First-principles data

We ran ωB97M-V/C-PCM//B3LYP-D4 on the Ge–Ge bond-breaking reaction between water and Ge(OH)3-GeH3 (a cluster representing germanium) under aqueous conditions with H3PO4 as the assisting species (3 additional explicit H₂O, etchant at 1 mol L⁻¹, associative reaction path) (remark: this method missed its lab check; ωB97M-V's barriers for Ge and SiGe are far above those from measured etch rates) and found that its Gibbs energy barrier at 25 °C (largest rise from the reactants or any minimum reached first) is 170.0 kJ/mol and its log10 of the Eyring rate per bond in s⁻¹ (25 °C, 1 mol/L of etchant) is -17.0.
We ran r2SCAN-D4/SMD//B3LYP-D4 on splitting of Si(CH3)(OH)2–OSiH3 (a cluster mimicking low-k organosilica) at the Si–O bond by H3PO4 under aqueous conditions (no further explicit waters, etchant at 1 mol/L, direct path with no adduct) (remark: this method missed its lab check) and found that its Gibbs energy barrier at 25 °C (largest rise from the reactants or any minimum reached first) is 97.7 kJ/mol and its log10 of the Eyring rate per bond in s⁻¹ (25 °C, 1 mol/L of etchant) is -4.3.
We ran ωB97M-V/SMD//B3LYP-D4 on Si-N bond breaking by aqueous N(CH3)4⁺/OH⁻ etchant in the Si nitride model cluster Si(OH)3-NHSi(OH)3 (extra explicit H2O: 3, etchant: 1 mol/L, preassociated, mechanism: associative) (remark: this method missed its lab check; ωB97M-V's Si-N barriers are far below those from measured etch rates) and found that its Gibbs energy barrier at 25 °C (largest rise from the reactants or any minimum reached first) is 55.3 kJ/mol and its log10 of the Eyring rate per bond in s⁻¹ (25 °C, 1 mol/L of preassociated etchant) is 3.1.
We ran r2SCAN-D4/SMD//B3LYP-D4 on the aqueous oxidation of the Si-Si bond of SiF3-SiH2F (a cluster model of silicon) by H2O2 (3 further explicit waters, etchant at 1 mol/L, multistep oxidation) (remark: this method missed its lab check) and found that its Gibbs energy barrier at 25 °C (largest rise from the reactants or any minimum reached first) is 16.7 kJ/mol and its log10 of the Eyring rate per bond in s⁻¹ (25 °C, 1 mol/L of etchant) is 9.9.
We ran PBE0-D3(BJ)/SMD//B3LYP-D4 on the combined attack of HF and H3O⁺ on a TiF3-OTi(OH)3 cluster representing TiO2 with Ti–O bond rupture in aqueous medium (3 additional explicit water molecules, 1 M preassociated etchant, incoming ligand binds to the metal first) (remark: this method missed its lab check; the metal has fewer neighbors than in many solids, so may react far more easily than its film; the metal may hold too few waters; ωB97M-V's barriers on metals are below measured ones; forms with a further bridge, which can be much lower, were left out) and found that its Gibbs energy barrier at 25 °C (largest rise from the reactants or any minimum reached first) is 49.3 kJ/mol and its log10 of the Eyring rate per bond in s⁻¹ (25 °C, 1 mol/L of preassociated etchant) is 4.2.
We ran LC-ωPBE-D3(BJ)/SMD//B3LYP-D4 on the aqueous-phase reaction of H3PO4, aided by H3O⁺, with the silicon nitride model compound Si(NHSiH3)(NH2)2-NH2 to break the Si–N bond (1 M pre-complexed etchant, +3 explicit H2O, associative route, alternative to the lowest route found) (remark: this method missed its lab check; ωB97M-V's Si-N barriers are far below those from measured etch rates) and found that its Gibbs energy barrier at 25 °C (largest rise from the reactants or any minimum reached first) is 46.1 kJ/mol.
We ran LC-ωPBE-D3(BJ)/SMD//B3LYP-D4 on the cleavage of the Si–N bond in the cluster model Si(OSiH3)(NH2)2–NHSiH3 of silicon oxynitride by HF2⁻ and NH4⁺ in water (1 M pre-complexed etchant, +3 explicit H2O, associative route, alternative to the lowest route found) (remark: this method missed its lab check; ωB97M-V's Si-N barriers are far below those from measured etch rates) and found that its Gibbs energy barrier at 25 °C (largest rise from the reactants or any minimum reached first) is 76.5 kJ/mol.
When the cleavage of the Ge–Ge bond in the Ge cluster model GeH(OH)2-GeH3 by aqueous NH2O⁻ (3 additional explicit H₂O, etchant at 1 mol L⁻¹, associative reaction path) is calculated with LC-ωPBE-D3(BJ)/SMD//B3LYP-D4 (remark: this method missed its lab check; ωB97M-V's barriers for Ge and SiGe are far above those from measured etch rates), the Gibbs energy barrier at 25 °C (largest rise from the reactants or any minimum reached first) is 85.8 kJ/mol and the log10 of the Eyring rate per bond in s⁻¹ (25 °C, 1 mol/L of etchant) is -2.2.
When the aqueous cleavage of the Ge-O bond of Ge(OH)3-OSiH3 (a cluster model of SiGe's oxide) by HF2⁻ (4 further explicit waters, etchant at 1 mol/L, associative path) is calculated with ωB97M-V/C-PCM//B3LYP-D4 (remark: this method missed its lab check), the Gibbs energy barrier at 25 °C (largest rise from the reactants or any minimum reached first) is 30.6 kJ/mol and the log10 of the Eyring rate per bond in s⁻¹ (25 °C, 1 mol/L of etchant) is 7.4.
We ran LC-ωPBE-D3(BJ)/SMD//B3LYP-D4 on the Si-Si bond-breaking attack of OH⁻(aq) on the Si(OH)3-Si(SiH3)3 cluster model of silicon (3 additional explicit H₂O, etchant at 1 mol L⁻¹, associative reaction path) (remark: this method missed its lab check) and found that its Gibbs energy barrier at 25 °C (largest rise from the reactants or any minimum reached first) is 56.4 kJ/mol and its log10 of the Eyring rate per bond in s⁻¹ (25 °C, 1 mol/L of etchant) is 2.9.
When the cleavage of the Si–Si bond in the Si cluster model Si(SiH3)(OH)2-SiH3 by aqueous F⁻ (no additional explicit waters, 1 M etchant, associative pathway) is calculated with DLPNO-CCSD(T)/CBS//B3LYP-D4 plus ωB97M-V/SMD solvation (remark: this method missed its lab check; with so few waters the barrier may be far off), the Gibbs energy barrier at 25 °C (largest rise from the reactants or any minimum reached first) is 19.5 kJ/mol and the log10 of the Eyring rate per bond in s⁻¹ (25 °C, 1 mol/L of etchant) is 9.4.
When the aqueous cleavage of the Si-O bond of SiF-O at a bridgehead of the cage Si(OSiH2O)3SiH (a cluster model of SiO2) by HF (3 further explicit waters, etchant at 1 mol/L, associative path) is calculated with LC-ωPBE-D3(BJ)/SMD//B3LYP-D4 (remark: this method missed its lab check), the Gibbs energy barrier at 25 °C (largest rise from the reactants or any minimum reached first) is 57.5 kJ/mol and the log10 of the Eyring rate per bond in s⁻¹ (25 °C, 1 mol/L of etchant) is 2.7.